When a single gas-phase pair of neutral K and Br atoms (lowest-lying state found, unrestricted orbitals) is calculated with scalar-relativistic r2SCAN, the number of spin-up minus spin-down electrons with the atoms 0.5 Å apart is 2, the number of spin-up minus spin-down electrons with the atoms 0.6 Å apart is 2, the number of spin-up minus spin-down electrons with the atoms 0.7 Å apart is 2, the number of spin-up minus spin-down electrons with the atoms 0.8 Å apart is 2, the number of spin-up minus spin-down electrons with the atoms 0.9 Å apart is 2 and the number of spin-up minus spin-down electrons with the atoms 1 Å apart is 2. When a single gas-phase pair of neutral Li and V atoms (lowest-lying state found, unrestricted orbitals) is calculated with scalar-relativistic Hartree-Fock (remark: unlike r2SCAN's), the number of spin-up minus spin-down electrons with the atoms 0.125 Å apart is 4, the number of spin-up minus spin-down electrons with the atoms 0.2 Å apart is 0.00, the number of spin-up minus spin-down electrons with the atoms 0.25 Å apart is 0.00, the number of spin-up minus spin-down electrons with the atoms 0.3 Å apart is 0.00, the number of spin-up minus spin-down electrons with the atoms 1 Å apart is 4 and the number of spin-up minus spin-down electrons with the atoms 1.1 Å apart is 4. When a single gas-phase pair of neutral Rb and Au atoms (lowest-lying state found, unrestricted orbitals) is calculated with scalar-relativistic LDA (remark: unlike r2SCAN's), the number of spin-up minus spin-down electrons with the atoms 0.45 Å apart is 2. We ran scalar-relativistic r2SCAN on a single gas-phase pair of neutral Ti and Ta atoms (lowest-lying state found, unrestricted orbitals) and found that its number of spin-up minus spin-down electrons with the atoms 0.7 Å apart is 1, its number of spin-up minus spin-down electrons with the atoms 0.8 Å apart is 1, its number of spin-up minus spin-down electrons with the atoms 0.9 Å apart is 1, its number of spin-up minus spin-down electrons with the atoms 1 Å apart is 1, its number of spin-up minus spin-down electrons with the atoms 1.1 Å apart is 1 and its number of spin-up minus spin-down electrons with the atoms 1.2 Å apart is 1. We ran scalar-relativistic Hartree-Fock on a single gas-phase pair of neutral Se and Lu atoms (lowest-lying state found, unrestricted orbitals) (remark: unlike r2SCAN's) and found that its number of spin-up minus spin-down electrons with the atoms 1.2 Å apart is 3. We ran scalar-relativistic r2SCAN on a single gas-phase pair of neutral As and Re atoms (lowest-lying state found, unrestricted orbitals) and found that its number of spin-up minus spin-down electrons with the atoms 2 Å apart is 2. When the isolated neutral As–As diatomic system (lowest-lying state found, unrestricted orbitals) is calculated with scalar-relativistic r2SCAN, the number of spin-up minus spin-down electrons with the atoms 1.2 Å apart is 0.00, the number of spin-up minus spin-down electrons with the atoms 1.3 Å apart is 0.00, the number of spin-up minus spin-down electrons with the atoms 1.4 Å apart is 0.00, the number of spin-up minus spin-down electrons with the atoms 1.5 Å apart is 0.00, the number of spin-up minus spin-down electrons with the atoms 1.6 Å apart is 0.00 and the number of spin-up minus spin-down electrons with the atoms 1.8 Å apart is 0.00. When a single gas-phase pair of neutral Li and Mg atoms (lowest-lying state found, unrestricted orbitals) is calculated with scalar-relativistic Hartree-Fock (remark: unlike r2SCAN's), the number of spin-up minus spin-down electrons with the atoms 0.4 Å apart is 3.